## Cu₃ZrSc (space group No. 12)
r2SCAN meta-GGA results
ε2 at 0.5 eV excluding the intraband (Drude) term: 68
ε2 at 0.75 eV excluding the intraband (Drude) term: 51
ε2 at 1 eV excluding the intraband (Drude) term: 43
ε2 at 1.25 eV excluding the intraband (Drude) term: 35
ε2 at 1.5 eV excluding the intraband (Drude) term: 29
ε2 at 2 eV excluding the intraband (Drude) term: 17

## Zn₅Ir₆Ti (space group No. 71)
r2SCAN meta-GGA results
ε2 at 3 eV excluding the intraband (Drude) term: 19
ε2 at 5 eV excluding the intraband (Drude) term: 7.2

## AlPt₂SrSi (space group No. 129)
r2SCAN meta-GGA results
ε2 at 3 eV excluding the intraband (Drude) term: 6.3
ε2 at 5 eV excluding the intraband (Drude) term: 4.3

## 4H-BaRhO3 (space group P63/mmc)
r2SCAN meta-GGA results
ε2 at 0.5 eV excluding the intraband (Drude) term: 10
ε2 at 0.75 eV excluding the intraband (Drude) term: 5.4
ε2 at 1 eV excluding the intraband (Drude) term: 2.8
ε2 at 1.25 eV excluding the intraband (Drude) term: 1.7
ε2 at 1.5 eV excluding the intraband (Drude) term: 1.9
ε2 at 2 eV excluding the intraband (Drude) term: 2.5